| Formula | Symmetry | Method | Result |
|---|---|---|---|
| K2UO2Br4 | C2/m | r²SCAN+rVV10 | cell volume per atom 28.0 Å³/atom |
| Na2CuHgF6 | P2_1/c, monoclinic | r²SCAN+U | nearest-neighbour Cu–F distance 1.91 angstrom; nearest-neighbour Hg–F distance 2.13 angstrom; nearest-neighbour Na–F distance 2.27 angstrom |
| Cu2MnCr3S8 | Pmna, orthorhombic | DFT (r2SCAN) | number of electrons in occupied 3p states per S atom 4.7; S 3p-band center vs. EF (occupied states) -3.50 eV |
| WSF4 | Pca2_1, orthorhombic | r²SCAN+U+rVV10 | electron effective mass m* 14.00 m_0 |
| SrYCuSi3 | Fmmm | DFT (r2SCAN) | cell volume per atom 20.4 Å³/atom |
| ErV2Al20 | Fd-3m, cubic | DFT (r2SCAN) | compression modulus 102 GPa |
| CuMnGaO4 | P4_122, tetragonal | r²SCAN+U | formation energy from the elements -1.69 eV/atom |
| filled skutterudite LaRu4As12 | - | DFT (r2SCAN) | density of states at the Fermi level 0.40 per eV per atom |
| Ti7Sn4 | R-3m, rhombohedral | DFT (r2SCAN) | worst-axis ρ0λ 145 ×10⁻¹⁶ Ω m² |
| CrTi3S6 | P-31c, trigonal | DFT (r2SCAN) | EFG tensor eigenvalue Vzz for Cr -1.10 ×10²¹ V/m²; EFG asymmetry parameter η at the Cr site 0.00; Cr quadrupolar coupling magnitude 4.00 MHz; max. NQR freq. (Cr) 2.00 MHz; EFG tensor eigenvalue Vzz for S 2.90 ×10²¹ V/m²; EFG asymmetry parameter η at the S site 0.59 |
| ZrVSn | P4/nmm, tetragonal | DFT (r2SCAN) | number of electrons in occupied 5p states per Sn atom 3.2; Sn 5p-band center vs. EF (occupied states) -2.79 eV |
| Ca2In2O5 | Pnma | r²SCAN+SOC | energy separation of the spin-split valence bands 0.00 meV; linear-in-k valence-band spin-splitting parameter 0.00 eV Å; conduction-electron spin splitting 0.00 meV; conduction-band spin-splitting coefficient α 0.00 eV Å |